r²SCAN run on orthorhombic HfZrN2 (hafnium zirconium nitride) (Pmmn, #59), V_{Zr}^×, 32-atom cell, from the pure elements finished: defect formation energy = 3.84 eV
r²SCAN run on SrAl2Ge2O8 (P-3), (11-20) surface, 8.0 Å film finished: surface energy per unit area = 1.43 J m-2
GGA-PBEsol run on Cu6Zn (R-3) finished: electronic density of states near the Fermi level (within about 0.2 eV) = 0.276 states/eV per atom
HSE run on monoclinic silicon dioxide (C2/c, #15) finished: calculated largest energy gap near the Fermi level = 7.611 eV, calculated HOMO-LUMO energy gap ΔE_HL = 7.611 eV [measured: SiO2 (amorphous, fused silica): band gap 9.0 eV (298 K)]
r²SCAN run on trigonal intermetallic Ru4Rh3Co5 (P3m1, #156), Pd_{Ru} (site 1 of 4), 25% Pd finished: electronic density of states near the Fermi level (within about 0.4 eV) = 1.080 states/eV per atom, spin polarization near the Fermi level = -5.51 %, total magnetization of the cell = 11.23 μB, largest local spin magnetic moment μ_spin = 2.079 μB
rVV10 run on tetragonal MnRuSe2 (manganese ruthenium selenide) (P-4m2, #115), freestanding sheet, 2 layers finished: average nearest-neighbour interatomic distance = 2.468 angstrom, thickness between the outermost atoms = 8.854 angstrom, mean spacing of neighbouring layers = 5.716 angstrom
HSE run on monoclinic intermetallic La2Pd2Cu (C2/m, #12) finished: electronic density of states near the Fermi level (within about 0.4 eV) = 0.586 states/eV per atom
HSE run on SrCuF4 (I4/mcm), neutral Sr vacancy, 24-atom cell finished: calculated HOMO-LUMO energy gap ΔE_HL = 0.718 eV, total magnetization of the cell = 2 μB, largest local spin magnetic moment μ_spin = 0.812 μB
r²SCAN run on (11-20)-oriented hexagonal intermetallic YbZnSn surface (P6_3mc, #186), 9.2 Å film finished: surface energy per unit area = 1.07 J m-2
LDA run on tetragonal ScAlAs2S8 (P-4, #81) (remark: doubtful: the cell and its end members may not have kept one structure) finished: mixing energy relative to ScAsS4 and AlAsS4 in the I-4 structure = 22.00 meV/atom
r²SCAN run on tetragonal intermetallic HfCoAl5 (P4/mmm, #123), V_{Al}^× (11-fold site), 28-atom cell finished: average displacement of first-nearest-neighbor atoms away from the defect site = -0.043 angstrom, largest displacement magnitude among host-lattice atoms = 0.301 angstrom
SevenNet-0 (machine-learned potential) run on In3AlO6 (P-6m2) finished: bulk modulus B = 160 GPa
HISS+SOC run on InSb3S6 (P21/m), sheet, 2 layers (remark: doubtful: the cells may differ in a second way, such as a distortion that only some of them made, so their differences needn't come from the stated change) finished: calculated E_gap = 1.56 eV
r2SCAN+D3(BJ)-ATM+SOC run on Y2Ag2Mg3 (C2/m) finished: electronic density of states near the Fermi level (within about 0.4 eV) = 0.606 states/eV per atom
LDA run on CuAl2-type iron distannide (remark: not the ground state) finished: electronic density of states near the Fermi level (within about 0.4 eV) = 0.711 states/eV per atom, spin polarization near the Fermi level = -40.69 %, largest local spin magnetic moment μ_spin = 1.354 μB [measured: ordered moment 1.64 μB (C16 (CuAl2 type), for Fe, 5 K)]
GGA-PBEsol run on MoSi2-type Ti2Pd (I4/mmm, #139), Mo_{Ti}, 1 in 18 (remark: doubtful) finished: substitutional energy = 1.09 eV